Simulation summary

We ran r²SCAN+rVV10 on H2 adsorbed on a full inhibitor layer of trimethoxy(phenyl)silane (bound by SiPh(OMe)3 + H* → SiC8H11O2* + CH4O; 2.1 per nm²) on amorphous SiO$_{2}$ with 4.1 OH/nm² (cell footprint 1.45 nm²) (remark: one patch of a glass that a learned potential made; the slab has a lower form) and found that its shortest H(molecule)–H(surface) distance is 2.55 Å and its Q$_{Bader}$(adsorbate) is 0.00 e.

When bis(ethylbenzene)molybdenum adsorbed on Si(100)-(2×1) with two H per dimer, one on each dimer atom (cell footprint 1.18 nm²) is calculated with r²SCAN+rVV10 (remark: an electron probably moves on adsorption; crowded by its periodic images), the shortest H(molecule)–H(surface) distance is 2.24 Å.

When H2 adsorbed on a full inhibitor layer of bis(dimethylamino)dimethylsilane (bound by SiMe2(NMe2)2 → SiC4H12N* + C2H6N*; 1.3 per nm²) on bare W(110) (1.48 nm² cell) is calculated with r²SCAN+rVV10, the shortest H(molecule)–H(surface) distance is 2.65 Å and the Q$_{Bader}$(adsorbate) is 0.00 e.

When (cyclopentadienyl)tris(dimethylamido)hafnium adsorbed on β-Si$_{3}$N$_{4}$(0001) with mixed OH/NH termination (6.0 and 6.0 groups per nm², respectively) (cell footprint 1.50 nm²) is calculated with r²SCAN+rVV10 (remark: the slab has a lower form), the shortest H(molecule)–H(surface) distance is 1.99 Å and the Q$_{Bader}$(adsorbate) is 0.03 e.